Simulation summary

formula	space group	case	theory	remark	isotropic ¹⁷O hyperfine coupling a [MHz]	axial ¹⁷O hyperfine coupling b (A∥ = a + 2b) [MHz]	quadrupole coupling eQVzz/h of ¹⁷O [MHz]	net spin on the atom (in its Voronoi cell) [electrons]
alpha-Al<sub>2</sub>O<sub>3</sub>	R-3c, #167	hafnium-silicon pair (Hf<sub>Al</sub>–Si<sub>Al</sub>), charge +1, spin 1/2, about C3 symmetry, nucleus: O with 2 Al at 1.80 to 1.81 Å and 1 Hf at 2.04 Å, 2.39 Å from the atom with the most spin, mean of 3 alike	PBEsol on HSE06 geometries	this charge is never the stable one	-55.0	-16.6	-2.43	0.114
monoclinic HfO<sub>2</sub>	P2<sub>1</sub>/c, #14	scandium-titanium pair (Sc<sub>Hf</sub>–Ti<sub>Hf</sub>), charge 0, spin 1/2, about C1 symmetry, nucleus: O with 2 Hf at 2.04 to 2.05 Å and 1 Sc at 2.12 Å, 2.7 Å from the atom with the most spin	DD-PBE0 on HSE06 geometries	a lower, rearranged state exists	-7.26	-9.64	1.10	0.055